In3AlBr12 in C2 by HSE06+D3 => energy relative to the composition-weighted average of InBr3 and AlBr3 in their C2/m forms 3.500 meV atom⁻¹
Si2CN4 in Pc, magnesium atom occupying a silicon lattice site (Mg_{Si}), 1 out of 8 by HSE06 => theoretical largest energy gap near the Fermi level 4.946 eV, theoretical highest occupied to lowest unoccupied eigenvalue gap 0.385 eV, net spin magnetisation per cell 2 μ_B, highest spin magnetic moment among all atomic sites 0.363 μ_B
Hf3TaSe8 in P2/m by rVV10 => frequency of the lowest Γ-point optical mode (negative values denote imaginary frequencies) 39.89 1/cm
Hf4SnC2Bi in P-6m2, neutral bismuth on the tin site (Bi_{Sn}), supercell of 32 atoms by r2SCAN => electronic density of states near the Fermi level (within about 0.4 eV) 0.392 states/eV per atom
Ru5Nb3Ti2 in C2/m by PBEsol => Debye characteristic temperature from elastic data 401.5 K
Ac2SH4 in R-3m, neutral hydrogen vacancy (V_{H}) (11-fold site), supercell of 49 atoms by PBEsol => average nearest-neighbor outward relaxation at the defect site -0.010 Å, largest host-atom relaxation distance 0.074 Å
Ag2GeSbS4 in Pmn21 by PBEsol => cell volume per atom 21.0 Å3/atom
InSb3SeTe5 in R3m, neutral selenium on the tellurium site (Se_{Te}) (site 4 of 5), 40-atom supercell, referenced to the pure elements by PBEsol+D3(BJ) (remark: doubtful: it includes the strain energy of another functional's geometry) => defect formation energy -0.04 eV